Computed values

the gas-phase ligand exchange Ta(C2H5)F4 + Zn(C2H5)2 → Ta(C2H5)2F3 + Zn(C2H5)F / ωB97M-V//ωB97X-D3(BJ) (remark: not checked against measurements) / enthalpy change from reactants to products at 298 K 61.5 kJ mol⁻¹ / reaction Gibbs free energy (T = 100 °C, p = 1 bar) 62.6 kJ mol⁻¹ / reaction Gibbs free energy (T = 200 °C, p = 1 bar) 62.7 kJ mol⁻¹ / reaction Gibbs free energy (T = 300 °C, p = 1 bar) 62.9 kJ mol⁻¹ / reaction Gibbs free energy (T = 400 °C, p = 1 bar) 63.0 kJ mol⁻¹
rocksalt MgO, Mg-site Ga next to Mg-site B (Ga_Mg–B_Mg), charge +1, spin 1/2, about Cs symmetry, nucleus: Mg with 6 O at 2.04 to 2.12 Å and 1 B at 2.53 Å, 2.53 Å from the atom with the most spin / PBEsol on HSE06 geometries (remark: this charge is never the stable one) / ²⁵Mg nuclear quadrupole coupling constant -1.10 MHz / Voronoi spin population of the atom 0.009 electrons
α-Al2O3 [R-3c], interstitial Cu atom next to Al-site Ca (Cu_i–Ca_Al), ground-state structure at each charge state q / DD-r²SCAN (remark: not checked against measurements) / relaxation volume in charge state +1 with the Fermi level at the valence band maximum 23.0 Å3 / trace of the relaxation volume tensor for q = +1, E_F at the CBM 31.1 Å3
Ga_Ti substitutional defect in amorphous Ti38B25N37, unweighted average over sites / DFT-r2SCAN (remark: not checked against measurements; a learned potential made the glass) / formation energy of the substitutional atom, bulk Ga and Ti references 3.42 eV